Calculated properties

| formula | space group | method | Fröhlich coupling constant α of the more strongly coupled carrier |
|---|---|---|---|
| SrAuO2 | C2/m | r²SCAN's bands and phonons, by Fröhlich's formula | 2.8 |